Computed values

According to r2SCAN, an In atom (with a share of the trapped electrons; neighbours O at 2.14, 2.18, 2.22 and 2.47 Å; nearest metal In at 2.93 Å; 1.75 Å from the defect) at an O vacancy (charge 0; the missing O was bonded to 2 In and 1 Zn; nearest metals In at 1.6 Å, In at 1.7 Å, Zn at 2.2 Å, Ga at 3.2 Å and Zn at 3.3 Å) in amorphous InGaZnO4 of low density (5.24 g/cm³) (remark: not checked against measurements; a learned potential made the glass; with the core hole its sign may differ) has an initial-state indium 1s core-electron binding energy minus its mean value in the film without defects of 0.31 eV and an In 1s binding energy shift in the initial-state approximation, relative to the same atom without the defect of 0.55 eV.